First-principles data

HSE06 gives a (11-20)-oriented AuTa4C2As surface in P-6m2, no. 187 (6.5 Å film) (remark: doubtful: it includes the strain energy of another functional's geometry) a surface energy γ of 2.61 J m-2.